DFT results

Calculations on monoclinic Ir₅CuGa₆ in P2/m with DFT (r2SCAN) yield a plasma frequency of 4.73 eV, a root-mean-square Fermi velocity of 6.93 ×10⁵ m/s, a ρλ of 16.3 ×10⁻¹⁶ Ω m², a lowest Drude plasma frequency of 3.65 eV, an ω_p,max of 6.20 eV and a ρλ product along the best axis of 10.1 ×10⁻¹⁶ Ω m².